DFT results

At the DFT (PBE) level, a neutral Os monovacancy (V_Os) in CsOs₂O₆ (I4₁/amd, no. 141) (36-atom cell) shows an average outward relaxation of the first-neighbor shell around the defect of 0.162 Å and a displacement d_max of the most displaced host atom of 0.279 Å. According to PBE+D3(BJ), a neutral S antisite on the Mo site (S_Mo) (site 2 of 3) in TaMo₃S₈ (Pmm2, no. 25) (24-atom cell) has an average outward relaxation of the first-neighbor shell around the defect of 0.040 Å and a displacement d_max of the most displaced host atom of 0.066 Å.